BaCaBiBr (R-3m), neutral Br-on-Bi antisite, 32-atom cell by r2SCAN+D3(BJ)-ATM => net spin moment of the cell 2 μB, largest spin moment on one atom 0.116 μB
SrAu2Ga2Sn (P-3m1) by PET-OMat-S (machine-learned potential) => elastic constant C44 14.36 GPa, Poisson's ratio (Hill average) 0.367, longitudinal speed of sound in a polycrystal 2.819 km/s, transverse speed of sound in a polycrystal 1.292 km/s, elastic Debye temperature 152.2 K